r2SCAN on HSE06 geometries run on monoclinic zirconium oxide, substitutional La impurity at the Zr site adjacent to a substitutional F impurity at the O site (LaZr–FO), charge +1, spin 1/2, on the O site with 3 Zr at a mean 2.09 Å, about C1 symmetry, nucleus: Zr with 7 O at 2.03 to 2.32 Å, 3.95 Å from the atom with the most spin (remark: a lower, rearranged state exists; the isotropic part is numerically unsure by about 3 MHz; the isotropic part lacks core polarization; in a test radical the isotropic part was over 25% off the all-electron value) finished: isotropic ⁹¹Zr hyperfine coupling a = -4.63 MHz